Simulation summary

With r2SCAN, we obtain for TaNbAs4 (space group Cm) (uniaxial ε_[001] = +3%, ε⊥ = 0) a lowest optical phonon frequency at Γ (imaginary shown as negative) of 124.3 cm-1.
Calculations on Sc3Ag2Zn (space group P4/mmm) (lattice parameters set to Sc3Cu2Zn values) with MACE-MPA-0 (machine-learned potential) yield a lowest optical phonon frequency at Γ (imaginary shown as negative) of 92.63 cm-1.
Calculations on Ga2B2P3Sb (space group R3m) with r2SCAN yield a lowest optical phonon frequency at Γ (imaginary shown as negative) of 72.30 cm-1.
Calculations on BiHBr2 (space group P63/mmc) (on the lattice of YHBr2) with r²SCAN+D3(BJ) yield a lowest optical phonon frequency at Γ (imaginary shown as negative) of -61.25 cm-1.
With PBEsol, we obtain for YNi2Zn4 (space group I4/mmm) a lowest optical phonon frequency at Γ (imaginary shown as negative) of 102.2 cm-1, a ρab (phonon-limited, 300 K) of 13.45 μΩ-cm, a phonon-limited resistivity along the c axis at 300 K of 21.05 μΩ-cm, an EPC constant λ of 0.243 and a conduction-electron mean free path at 300 K of 8.894 nm.
Calculations on SnGe2SiS8 (space group P-4) with r²SCAN+D3(BJ)-ATM yield a lowest optical phonon frequency at Γ (imaginary shown as negative) of 69.48 cm-1, an average ε∞ of 5.346, a long-wavelength index of refraction (isotropic average) of 2.312 and an extraordinary minus ordinary refractive index of 0.075.
With MACE-MPA-0 (machine-learned potential), we obtain for CrMoSi4C6 (space group P3m1) a lowest optical phonon frequency at Γ (imaginary shown as negative) of 75.58 cm-1.
With PET-OMat-S (machine-learned potential), we obtain for Fe7Al2 (space group P-3m1) a lowest optical phonon frequency at Γ (imaginary shown as negative) of 132.4 cm-1.
With HISS, we obtain for Cu4Si (space group I4/m) a lowest optical phonon frequency at Γ (imaginary shown as negative) of 121.1 cm-1.
With r2SCAN, we obtain for In2GaN2As (space group P3m1) (under +4.5% shear between [1-100] and [11-20]) a lowest optical phonon frequency at Γ (imaginary shown as negative) of 58.31 cm-1.
With HSE06, we obtain for Zn3Ag (space group Cmmm) a lowest optical phonon frequency at Γ (imaginary shown as negative) of 63.57 cm-1.
With r2SCAN, we obtain for BePb3S4 (space group C2/m) a lowest optical phonon frequency at Γ (imaginary shown as negative) of 27.80 cm-1, an average ε∞ of 8.130 and a long-wavelength index of refraction (isotropic average) of 2.851.
Calculations on W3In (space group Pm-3n) with HSE06 yield a lowest optical phonon frequency at Γ (imaginary shown as negative) of 78.91 cm-1.
With PBEsol, we obtain for ScAl5N6 (space group P-4m2) ((110) in-plane biaxial strain of -1.6%) a lowest optical phonon frequency at Γ (imaginary shown as negative) of 119.4 cm-1, a κl,avg (300 K) of 105.0 W/m-K, a lattice thermal conductivity perpendicular to the c axis at 300 K of 134.8 W/m-K, a lattice thermal conductivity in the c direction at 300 K of 45.32 W/m-K and an average κL at 300 K (isotopically pure) of 105.1 W/m-K.
Calculations on YZrNi4Ga2 (space group P-6m2) with PBEsol yield a lowest optical phonon frequency at Γ (imaginary shown as negative) of 96.85 cm-1, a ρab (phonon-limited, 300 K) of 19.11 μΩ-cm, a phonon-limited resistivity along the c axis at 300 K of 45.98 μΩ-cm, an EPC constant λ of 0.380 and a conduction-electron mean free path at 300 K of 5.050 nm.
Calculations on KRhTe2 (space group R-3m) with r2SCAN yield a lowest optical phonon frequency at Γ (imaginary shown as negative) of 89.09 cm-1.